Compound  System  Theory  Remark  Result
unsupported (-101) nanosheet comprising 5 cationic layers of m-Hf0.5Zr0.5O2 (P21/c)  Hf planes alternating with Zr planes, no capping or adsorbates  one-shot HSE06 on r²SCAN+rVV10 orbitals and geometries  not checked against measurements; the k-mesh can miss a band edge  electron affinity from the bulk band edge for the surface with the higher vacuum level 2.39 eV; electron affinity E_vac − EC (bulk EC, lower of the two faces' vacuum levels) 2.35 eV
free-standing (110) slab of tetragonal (P42/nmc) ZrO2 with 6 cation layers  hkl in the 3.6 × 3.6 × 5.2 Å cell setting, 2 H2O/26 Å² adsorbed on each face  r²SCAN+rVV10  not checked against measurements; sensitive to the arrangement of H; the k-mesh can miss a band edge  χ (bulk CBM, two-surface average) 1.52 eV
a free-standing (100) film of 2 cation layers cut from θ (C2/m) Al2O3  indexed on a 11.8 × 2.9 × 5.6 Å cell, bare  r²SCAN+rVV10  not checked against measurements; the k-mesh can miss a band edge  χ (bulk CBM, two-surface average) 1.54 eV
unsupported (001) thin film of β-phase (C2/m) Ga2O3 with a thickness of 6 cation layers  12.2 × 3.0 × 5.8 Å cell setting, -2% equibiaxial strain, adsorbate-free  r²SCAN+rVV10  not checked against measurements; the k-mesh can miss a band edge  χ (bulk CBM, two-surface average) 5.24 eV
anatase TiO2 (112) (bulk I41/amd, free-standing slab, 6 cation layers)  4 H2O adsorbed on each surface per 29 Å² cell  one-shot HSE06 on r²SCAN+rVV10 orbitals and geometries  not checked against measurements; some molecules are loosely bound and turn easily; sensitive to the arrangement of H; one-shot gaps come out too wide in this compound; the k-mesh can miss a band edge  χ (bulk CBM, two-surface average) 3.90 eV
a free-standing (010) film of 2 cation layers cut from polar orthorhombic (Pca21) HfO2  polar axis c, bare  HSE06 on r²SCAN+rVV10 geometries  not checked against measurements; the k-mesh can miss a band edge  χ (bulk CBM, two-surface average) 2.09 eV
10-cation-layer free-standing (110) slab of NaCl-type MgO (Fm-3m)  zero adsorbate coverage  r²SCAN+rVV10  not checked against measurements; the k-mesh can miss a band edge  χ (bulk CBM, two-surface average) 0.06 eV
5-cation-layer rutile (P42/mnm) SnO2(001) slab in vacuum  zero adsorbate coverage  r²SCAN+rVV10  not checked against measurements; the k-mesh can miss a band edge  χ (bulk CBM, two-surface average) 4.96 eV
a free-standing (0001) film of 3 cation layers cut from wurtzite (P63mc) AlN  2×2 cell, with 3 × (F⁻ added on the positive face and H⁺ added on the negative face) per 33 Å² cell  one-shot HSE06 on r²SCAN+rVV10 orbitals and geometries  not checked against measurements; sensitive to the arrangement of H; the k-mesh can miss a band edge  depth of the bulk conduction band minimum below the vacuum level of the positive polar face 4.21 eV; electron affinity from the bulk CBM at the negative polar surface -0.45 eV
free-standing (110) film of 3 cation layers cut from zinc blende (F-43m) ZnO  pristine surface, indexed using lattice parameters 4.5, 4.5 and 4.5 Å  r²SCAN+rVV10  not checked against measurements; the k-mesh can miss a band edge  χ (bulk CBM, two-surface average) 4.89 eV